First-principles data

At the r2SCAN level, the (111) surface of CePt4In [F-43m] (ending in Ce over Pt) shows an E_vac − EF of 3.49 eV. According to HSE06, a pair made of a cadmium substitutional on indium and a missing phosphorus atom in zinc-blende InP [F4̄3m] has a metastable (+/2+) level relative to the valence band maximum of 0.74 eV, a metastable (+/2+) level's depth below the conduction band minimum of 0.61 eV, a metastable (0/+) level relative to the valence band maximum of 0.31 eV and a metastable (0/+) level's depth below the conduction band minimum of 1.05 eV. At the r2SCAN level, the (101) surface of Mg4Pt3Au [P4/mmm] (ending in Pt over Mg and Au and, on the other side, ending in Mg over Pt and Mg) shows a mean surface energy γ of 1.61 J m⁻² and a mean tensile surface stress τ (in-plane average) of 1.3 N/m. According to r2SCAN+rVV10 with HSE06 band edges, F on Se's site in CdZn3Se4 [P-4m2] (site 2g at 0 0.5 0.14) (remark: further charges may be stable) has a 300 K emission peak width (FWHM) for capture of a VBM hole by the -1 charge state of 0.37 eV.